DFT results

trigonal HfTiO (hafnium titanium oxide) (P3m1)
functional: MACE-MPA-0 (machine-learned potential)
formation energy: -1.81 eV/atom

trigonal Mo3S3Se2Te (P3m1)
functional: r²SCAN+rVV10
formation energy: -0.56 eV/atom

rhombohedral AgBa2IO2 (R-3m)
functional: r2SCAN meta-GGA
formation energy: -2.12 eV/atom

Ag2Al2Se2TeS (P1)
functional: MACE-MPA-0 (machine-learned potential)
formation energy: -0.58 eV/atom